First-principles data

We ran LDA on Ta(Zr)⁰ in C2TaZr in R-3m (28-atom supercell, elemental reference states) and found that its formation energy is 0.76 eV.
When Se(S) in MgSSnTe in R3m (site fraction 1/13) is calculated with LDA, the substitution energy is 0.30 eV.